At the DFT-r2SCAN level, a C dangling bond (backed by three Si, a C adatom over a second-layer C) with P in place of the C near the interface of SiO2 on the polar faces of 4H-SiC (0.4 Å into the amorphous SiO2 from interface 1, the Si face, (0001), of 4H-SiC against SiO2) (remark: one site in one model; shallow levels aren't counted) shows a stable charge state at the VBM of 4H-SiC of 2 e and a defect charge state with the Fermi level at the conduction band edge of 4H-SiC of 0.00 e.